DFT results

According to HSE06, WCoB (Pnma, orthorhombic) has a B (HSE06) of 370 GPa, an elastic shear modulus μ at the HSE06 level of 226 GPa and a HSE06 Young's modulus of 564 GPa.

At the HSE06+D3 level, CsTl3In4Se6 (C2/m, monoclinic) shows a B (HSE06) of 29 GPa, an elastic shear modulus μ at the HSE06 level of 14 GPa, a HSE06 Young's modulus of 36 GPa, a v_m of 1.64 km s⁻¹ and a G_min of 4.9 GPa.